FePt2Cd (space group P4/mmm, no. 123) by r2SCAN+rVV10 → electronic density of states near the Fermi level (within about 0.2 eV) 0.473 states/eV per atom, mean magnitude of the group velocity on the Fermi surface 5.147 10⁵ m/s, spin polarization near EF -57.83 %, largest local spin magnetic moment μ_spin 3.444 μ_B
BaAl2O4 (space group P6_322, no. 182), under uniaxial strain of +1.5% in the [1-100] direction, other dimensions fixed by PBEsol (remark: without LO-TO splitting) → highest optical phonon frequency at Γ 954 cm⁻¹